crystal & symmetry & system & theory & remark & result & expt. \\
\hline
PtTi$_{5}$Zn$_{2}$ & C2/m & - & HSE06 hybrid DFT & doubtful: it relaxed to a cell whose proportions differ from the given one's by over 8% & N(E) within ~0.4 eV of E$_{F}$ 0.704 states/eV per atom & - \\
AlCa$_{2}$Ga$_{3}$Ir$_{4}$ & P$\bar{4}$m2 & - & DFT (PBEsol) & - & N(E) within ~0.4 eV of E$_{F}$ 0.425 states/eV per atom & - \\
O$_{6}$Si$_{2}$V & C2/c & (001) surface plane, 5.0 Å thick film & r2SCAN+rVV10 & - & largest on-site spin moment 0.826 μ_B & - \\
Ag2ZnSiO4 & Pc & In substituting for Zn, 1 in 4 & HSE06 hybrid DFT & - & theoretical largest energy gap near the Fermi level 1.815 eV; theoretical energy gap between occupied and unoccupied states 0.000 eV & - \\
HgPPd$_{5}$ & P4/mmm & gold substituting for mercury, site fraction 1/4 & optB88-vdW & - & N(E) within ~0.4 eV of E$_{F}$ 0.459 states/eV per atom & - \\
KLiO & Cmce & (010) surface plane, 9.5 Å thick film & GAM & - & theoretical band gap E$_{g}$ 1.53 eV & - \\
Cu$_{3}$O$_{4}$Ti & P2/m & neutral oxygen vacancy (3-fold site), 32 atoms per supercell & r2SCAN+D3(BJ) & - & theoretical energy gap between occupied and unoccupied states 0.110 eV & - \\
B$_{2}$O$_{6}$RaSn & R$\bar{3}$ & sulfur substituting for oxygen, site fraction 1/18 & rMS-RPBEl & doubtful: it includes the strain energy of another functional's geometry & ΔE$_{sub}$ 3.17 eV & - \\
BaSnS3 & Pnma & (010) surface, 3.9 Å film & r2SCAN+D3(BJ) & - & EA 3.56 eV & - \\
Ag$_{2}$S$_{6}$Sc$_{2}$Sn & C2/m & (010) surface plane, 11.2 Å thick film & DFT (PBEsol) & - & EA 4.51 eV & - \\
La2Ir2Ni & C2/m & - & r2SCAN+rVV10 & - & N(E) within ~0.4 eV of E$_{F}$ 0.590 states/eV per atom & - \\
ZrTaIr2 & P4/mmm & neutral Zr-on-Ta antisite, 32-atom cell & r2SCAN+SOC & - & N(E) within ~0.4 eV of E$_{F}$ 0.688 states/eV per atom & - \\
HfMg$_{2}$O$_{4}$ & C2/m & (110) surface plane, 12.6 Å thick film & HSE06 hybrid DFT & - & surface formation energy 1.47 J m⁻² & - \\
Hg2ZnO3 & Cmc21 & - & DFT (PBEsol) & - & volume 15.2 Å³/atom & - \\
As$_{2}$CuIn$_{3}$Te$_{2}$ & P$\bar{4}$m2 & - & r2SCAN meta-GGA & - & lattice parameter a 4.387 Å; cell parameter along the c axis 12.26 Å & - \\
InIr$_{2}$Sc$_{4}$ & R$\bar{3}$m & platinum substituting for iridium, site fraction 1/8 & r2SCAN meta-GGA & - & N(E) within ~0.4 eV of E$_{F}$ 0.530 states/eV per atom & - \\
Cl$_{6}$IrNaRb$_{2}$ & I4/m & neutral native chlorine interstitial, 30-atom supercell, referenced to the pure elements & PET-OMat-S (machine-learned potential) & - & formation energy E$_{f}$ 0.65 eV & - \\
MgSe$_{3}$Zn$_{2}$ & I$\bar{4}$m2 & (100) surface plane, 6.1 Å thick film & r2SCAN meta-GGA & - & EA 3.42 eV & - \\
C$_{7}$Hf$_{2}$Ta$_{2}$V$_{3}$ & R3m & nitrogen substituting for carbon (site 5 of 7), dopant: N, 14.3% & PBEsol+DMFT & - & max. long-lived d moment (PM state) 0.350 μ_B; largest unscreened (instantaneous) d-shell local moment 1.831 μ_B & - \\
reidite (ZrSiO4) & I41/a & Sn substituting for Zr, 1 in 8 & HSE06 hybrid DFT & - & ΔE$_{sub}$ 6.78 eV & - \\
Cd3HgTe4 & I-42m & Se substituting for Te, 1 in 16 & DD-RSH-CAM & - & theoretical largest energy gap near the Fermi level 1.238 eV; theoretical energy gap between occupied and unoccupied states 1.238 eV & Cd0.75Hg0.25Te (alloy, F-43m): optical gap = 1.15 eV (film, electrodeposited as x = 0.72, annealed at 300 C with Hg loss, optical absorption) \\
ordered BiOBr$_{0.5}$I$_{0.5}$ & P4mm & - & HSEsol & - & theoretical minimum vertical band gap 2.715 eV; reciprocal of the direction-averaged inverse hole effective mass 0.630 m_0 & - \\
ordered Hf$_{0.75}$Ti$_{0.25}$Al$_{2}$ & R3m & niobium substituting for hafnium (next to 12 Al, 1 Hf and 3 Ti), site fraction 1/12 & r2SCAN meta-GGA & - & N(E) within ~0.4 eV of E$_{F}$ 0.397 states/eV per atom & - \\
CaMg4Au2 & P42/mnm & - & vdW-DF-cx & doubtful: it includes the strain energy of another functional's geometry & ΔH$_{f}$ -0.49 eV/atom & - \\
Al$_{5}$AsIn$_{2}$Sb$_{6}$ & Imm2 & neutral indium on the aluminum site (site 2 of 5), 28-atom supercell, referenced to the pure elements & DFT (PBEsol) & - & formation energy E$_{f}$ 0.14 eV & - \\
Ga5AlSb6 & Pm & As substituting for Sb (site 5 of 6), 1 in 12 & r2SCAN+rVV10+SOC & doubtful: it includes the strain energy of another functional's geometry & ΔE$_{sub}$ -0.24 eV & - \\
AuO$_{3}$Ra$_{2}$ & - & film, in (001) orientation,, ~13 Å thick, indexed on the ordered crystal's axes, outermost Ra replaced by Ba & r2SCAN meta-GGA & - & theoretical band gap E$_{g}$ 0.00 eV & - \\
Al$_{5}$Co$_{2}$CuRu$_{2}$ & P4/mmm & neutral ruthenium on the aluminum site (next to 6 Al, 4 Cu and 4 Ru), 40-atom supercell, referenced to the pure elements & DFT (PBEsol) & - & formation energy E$_{f}$ 1.98 eV & - \\
CsKLi$_{2}$Se$_{4}$Ti & P2 & - & r2SCANh & - & theoretical band gap E$_{g}$ 2.92 eV & - \\
ordered W$_{1.5}$Mo$_{1.5}$Al & R32 & (10$\bar{1}$0) surface plane, 8.1 Å thick film & DFT-LDA & doubtful: it includes the strain energy of another functional's geometry & surface formation energy 3.46 J m⁻² & - \\
MnS2O6F2 & P-3 & - & optB88-vdW & - & largest on-site spin moment 4.518 μ_B & - \\
CaIr$_{2}$Ti$_{2}$ & I4/mmm & (100) surface plane, 8.4 Å thick film & HSE06 hybrid DFT & - & theoretical band gap E$_{g}$ 0.00 eV & - \\